Computed values

Q: What does r2SCAN give for YMgNi2Ga2 (P-3m1)?
A: The elastic constant (C11) is 196 GPa, the elastic constant (C12) is 79.8 GPa, the elastic constant (C13) is 60.9 GPa, the elastic constant (C33) is 131 GPa, the elastic constant (C44) is 37.2 GPa and the elastic constant (C14) is 20.4 GPa.

Task: estimate the r²SCAN+rVV10 result for Hg₃CdTe₄ (Pmn2₁, no. 31).
Answer: elastic constant (C11) 60.5 GPa, elastic constant (C12) 37.0 GPa, elastic constant (C13) 28.4 GPa, elastic constant (C22) 60.2 GPa, elastic constant (C23) 28.8 GPa and elastic constant (C33) 72.7 GPa

Q: What does r²SCAN+rVV10 give for Pt₂Te₃S (C2/m, no. 12)?
A: The elastic constant (C46) is -12.7 GPa.

Q: What does r2SCAN give for Sc5PtGa4 (P4/mmm)?
A: The elastic constant (C11) is 123 GPa, the elastic constant (C12) is 84.9 GPa, the elastic constant (C13) is 79.5 GPa, the elastic constant (C33) is 113 GPa, the elastic constant (C44) is 69.4 GPa and the elastic constant (C66) is 70.6 GPa.

Q: What does r2SCAN give for cotunnite SrF₂?
A: The elastic constant (C44) is 13.2 GPa, the elastic constant (C55) is 36.1 GPa and the elastic constant (C66) is 36.7 GPa.

Q: What does r2SCAN give for TiFeIr4Zn2 (P4/mmm)?
A: The elastic constant (C11) is 423 GPa, the elastic constant (C12) is 127 GPa, the elastic constant (C13) is 198 GPa, the elastic constant (C33) is 352 GPa, the elastic constant (C44) is 145 GPa and the elastic constant (C66) is 77.4 GPa.

Q: What does r2SCAN give for sodalite-type Li₄Ga₃Si₃O₁₂Cl?
A: The elastic constant (C11) is 87.6 GPa, the elastic constant (C12) is 44.1 GPa and the elastic constant (C44) is 40.4 GPa.

Task: estimate the r2SCAN result for La2Sc2Ga2O (I4/mmm).
Answer: elastic constant (C11) 143 GPa, elastic constant (C12) 50.9 GPa, elastic constant (C13) 27.5 GPa, elastic constant (C33) 97.1 GPa, elastic constant (C44) 33.1 GPa and elastic constant (C66) 78.7 GPa

Q: What does r²SCAN+rVV10 give for C₇H₇ClO₄ (P-1, no. 2)?
A: The elastic constant (C11) is 18.7 GPa, the elastic constant (C12) is 8.7 GPa, the elastic constant (C13) is 8.6 GPa, the elastic constant (C22) is 30.2 GPa, the elastic constant (C23) is 15.0 GPa and the elastic constant (C33) is 30.1 GPa.

Q: What does r²SCAN+rVV10 give for C8H12I2 (C2/c)?
A: The elastic constant (C44) is 6.3 GPa, the elastic constant (C55) is 4.2 GPa, the elastic constant (C66) is 4.9 GPa, the elastic constant (C15) is -2.4 GPa, the elastic constant (C25) is 2.7 GPa and the elastic constant (C35) is 0.0 GPa.

Q: What does r²SCAN+rVV10 give for PtSnSe₄ (C2/m, no. 12)?
A: The elastic constant (C44) is 48.0 GPa, the elastic constant (C55) is 16.7 GPa, the elastic constant (C66) is 13.5 GPa, the elastic constant (C15) is -2.2 GPa, the elastic constant (C25) is -3.2 GPa and the elastic constant (C35) is -16.0 GPa.

Q: What does r2SCAN give for Y₈NiPd₂ (C2/m, no. 12)?
A: The elastic constant (C44) is 27.5 GPa, the elastic constant (C55) is 15.4 GPa, the elastic constant (C66) is 27.1 GPa, the elastic constant (C15) is -2.4 GPa, the elastic constant (C25) is 0.7 GPa and the elastic constant (C35) is -9.8 GPa.